compound, symmetry, system, theory, remark, result
V2MoO6, P42/mnm, "(001) surface, 8.2 Å film", DFT (r2SCAN), -, DOS near E_F (about ±0.2 eV) 0.542 states/eV per atom
palladium gold telluride Pd5Au2Te, I4/mmm, "(100)-oriented surface, 10.2 Å thick layer", DFT (r2SCAN), -, DOS near E_F (about ±0.2 eV) 0.673 states/eV per atom
V6Ga2C, -, "(101) film, about 9 Å thick (on the ordered crystal's own axes), with W for the outermost V", DFT (r2SCAN), -, DOS near E_F (about ±0.2 eV) 0.768 states/eV per atom
tungsten molybdenum silicide WMoSi2, P4mm, "(110)-oriented surface, 6.7 Å thick layer", HSEsol, doubtful, DOS near E_F (about ±0.2 eV) 0.423 states/eV per atom
RuCo2Ni2 intermetallic, C2/m, "(100)-oriented surface, 3.6 Å thick layer", hybrid DFT (HSE06), -, DOS near E_F (about ±0.2 eV) 0.403 states/eV per atom; spin polarization ratio near the Fermi energy -30.86 %; maximum site-projected spin moment 2.141 μB
In6AsSb5, Amm2, "(110) surface, 8.4 Å film", vdW-DF-cx, -, DOS near E_F (about ±0.2 eV) 0.363 states/eV per atom
HfPt2Cu intermetallic, I4/mmm, "(100)-oriented surface, 7.9 Å thick layer", DFT-PBEsol, -, DOS near E_F (about ±0.2 eV) 0.848 states/eV per atom
hafnium iron silicide Hf4FeSi, P4/mcc, "(101)-oriented surface, 4.1 Å thick layer", hybrid DFT (HSE06), -, DOS near E_F (about ±0.2 eV) 0.633 states/eV per atom
ScZr8 intermetallic, I4/mmm, -, hybrid DFT (HSE06), -, DOS near E_F (about ±0.2 eV) 1.206 states/eV per atom
Mn4FeNi5 intermetallic, P4/mmm, -, hybrid DFT (HSE06), -, DOS near E_F (about ±0.2 eV) 0.138 states/eV per atom; spin polarization ratio near the Fermi energy 74.81 %; maximum site-projected spin moment 4.044 μB
Hf5NbIn2 intermetallic, I4/mmm, "(100)-oriented surface, 8.7 Å thick layer", DFT-PBEsol, -, DOS near E_F (about ±0.2 eV) 1.142 states/eV per atom
In5Sn2 intermetallic, C2/m, -, DFT (r2SCAN), doubtful, DOS near E_F (about ±0.2 eV) 0.422 states/eV per atom
AuCuNi3Sn2, Cm, -, DFT-PBEsol, -, DOS near E_F (about ±0.2 eV) 0.610 states/eV per atom; G_H 28.47 GPa; polycrystalline Young's modulus (Hill) 79.59 GPa; ν (Hill average) 0.398; longitudinal sound velocity v_l (polycrystalline) 4.022 km/s; S-wave velocity of the polycrystalline material 1.659 km/s
BaIn3Bi intermetallic, I4mm, -, OFR2, -, DOS near E_F (about ±0.2 eV) 0.422 states/eV per atom
Sc3NiZn2 intermetallic, P4/mmm, "(110)-oriented surface, 6.8 Å thick layer", hybrid DFT (HSE06), -, DOS near E_F (about ±0.2 eV) 0.654 states/eV per atom
calcium copper oxide Ca3Cu2O5, Immm, -, r2SCAN+D4, -, DOS near E_F (about ±0.2 eV) 0.221 states/eV per atom